First-principles data

At the DFT (LDA) level, monoclinic GeSiN₂O (010) (space group Cc, monoclinic) (8.5 Å thick layer) shows a theoretical smallest direct gap of 2.385 eV. At the GLLB-SC level, zinc-blende Si₀.₅Ge₀.₅ (110) (11.9 Å film with H-terminated surfaces) shows a theoretical smallest direct gap of 1.620 eV. Experiment gives bulk Sb2S3 (Pnma) a smallest direct gap of 1.72 eV (single crystal, direct, optical absorption). At the HSEsol level, a 2D form of rhombohedral Sb₂S₃ (antimony trisulfide) (space group R3̄m, rhombohedral) (layer count 2) shows a theoretical smallest direct gap of 0.935 eV. According to HSE06@PBE, hexagonal WSeTe (space group P6₃mc, hexagonal) has a theoretical smallest direct gap of 1.744 eV. At the DFT-HSE06 level, tetragonal hafnium zirconium titanium oxide (HfZrTi₂O₈) (space group I4̄m2, tetragonal) shows a theoretical smallest direct gap of 5.032 eV. According to PBE0@PBE, the (001) surface of γ-SnF2 (space group P41212) (8.2 Å film) has a theoretical smallest direct gap of 5.930 eV. At the PBE0@PBE level, orthorhombic SrSbBr (100) (space group Fdd2, orthorhombic) (4.9 Å thick layer) (remark: doubtful: the cells may differ in a second way, such as a distortion that only some of them made, so their differences needn't come from the stated change) shows a theoretical smallest direct gap of 1.512 eV. According to HSE06@PBE, a 2D form of trigonal ZrSSe (space group P3m1, trigonal) (layer count 4) has a theoretical smallest direct gap of 2.204 eV.